Calculated properties

When interstitial Na at the 90° Shockley partial in cubic Si [Fd-3m, No. 227] (Burgers vector 1/6⟨112⟩, line along ⟨110⟩, glide plane (111), core structure: glide set, with the single-period reconstruction, one defect per 15.4 Å of line) is calculated with HSE06 on r2SCAN geometries (remark: the same calculation in r2SCAN missed its lab check; the clean core has a lower form, which was corrected for), the E_b to the dislocation (q = +1, E_b > 0 attractive) is 1.31 eV. We ran dielectric-dependent r2SCAN hybrid on r2SCAN geometries on interstitial B at the C core of the Lomer edge dislocation in cubic C1 Si1 [F-43m, No. 216] (Burgers vector 1/2⟨110⟩, line along ⟨110⟩, glide plane (001), core structure: 5/7 ring, one defect per 12.3 Å of line) (remark: the same calculation in r2SCAN missed its lab check in Si; the crystal between the cell's cores is strongly sheared) and found that its binding energy to the dislocation (positive = attractive) for a mid-gap Fermi level, charge state +1 at the core and +3 in the bulk is 3.42 eV. When As on Ga's site at the perfect screw dislocation in cubic GaAs (gallium arsenide) [F-43m, No. 216] (Burgers vector 1/2⟨110⟩, line along ⟨110⟩, core structure: glide set, reconstructed with a double period, one defect per 16.0 Å of line) is calculated with dielectric-dependent r2SCAN hybrid on r2SCAN geometries (remark: the same calculation in r2SCAN missed its lab check in Si), the binding energy to the dislocation (positive = attractive) for a mid-gap Fermi level, charge state 0 at the core and +1 in the bulk is 1.35 eV. When As on Al's site at the Al core of the 30° Shockley partial in cubic AlAs (aluminum arsenide) [F-43m, No. 216] (Burgers vector 1/6⟨112⟩, line along ⟨110⟩, glide plane (111), core structure: glide set, with its core atoms paired along the line, one defect per 16.1 Å of line) is calculated with HSE06 on r2SCAN geometries (remark: the same calculation in r2SCAN missed its lab check in Si; includes the potential of a charged line, which depends on the cell), the defect–dislocation binding energy at E_F = E_V + 0.86 eV, positive for attraction is 2.00 eV and the defect–dislocation binding energy at E_F = E_V + 1.83 eV, positive for attraction is 1.34 eV. When Cu on Ge's site at the 90° Shockley partial in cubic Ge [Fd-3m, No. 227] (Burgers vector 1/6⟨112⟩, line along ⟨110⟩, glide plane (111), core structure: glide set, with the single-period reconstruction, one defect per 16.1 Å of line) is calculated with DFT-r2SCAN (remark: this method missed its lab check in Si; the clean core has a lower form, which was corrected for), the defect–dislocation binding energy at E_F = E_V + 0.02 eV, positive for attraction is 1.04 eV and the defect–dislocation binding energy at E_F = E_V + 0.25 eV, positive for attraction is 1.08 eV.